Computed values

Crystal	Symmetry	Case	Functional	Remark	Result
aluminium nitride (AlN)	P63mc	periodically ordered alloy containing 1 Ga_Al per 4 Al lattice sites, wurtzite, charge-neutral Al3GaN4 cell, space group P3m1, Ga occupying entire (0001) planes, (10-10)[-12-10] shear with all other stress components relaxed	HSE06 on r²SCAN geometries	not checked against measurements; earlier instabilities weren't tested	theoretical strength in shear τ_th (estimated at the strain of the r²SCAN stress peak) 19.9 GPa
elemental silicon (Si)	Fd-3m	periodically ordered alloy containing 1 Sn_Si per 8 Si lattice sites, Si7Sn (P-43m), uncharged cell, pure shear stress on (111) along [11-2], other stresses zero	r²SCAN	not checked against measurements; earlier instabilities weren't tested	τ_ideal (true shear stress, first peak) 7.39 GPa; engineering shear strain γ_m corresponding to the stress maximum 31.5 %; relative change in ideal shear strength τ_max vs. the pure host -21.9 %